Formula  Symmetry  Case  Theory  (1/ρ)(dρ/dT) of the phonon-limited resistivity at 300 K in r2SCAN with any SOC correction [% per K]
Zr2BeSiTe  P-6m2  spin-orbit: if heavy  Ziman's formula (on r²SCAN's electron-phonon coupling, with PBEsol's spin-orbit correction)  0.398
Lu3CdO (lutetium cadmium oxide)  Pm-3m  spin-orbit: if heavy  Ziman's formula (on r²SCAN's electron-phonon coupling, with PBEsol's spin-orbit correction)  0.371